Task: estimate the r2SCAN+rVV10 result for a loss peak (mostly the O-H stretch of hydrogen-bonded OH bonded to Si) in the infrared difference spectrum (after less before, reacting groups only, field normal to the surface, 20 cm-1 line width) of the step O-MoCl4* + BEt3 → O-MoEtCl3* + BEt2Cl (earlier: MoCl5 binds at O-H and loses Cl as HCl) on α-cristobalite SiO2(101) surface with 4.9 single silanol groups per nm² (1.6 nm² supercell) (remark: such values missed their lab check in r2SCAN+rVV10; the product may have lower forms).
Answer: harmonic vibrational wavenumber ν̃ 3634 cm-1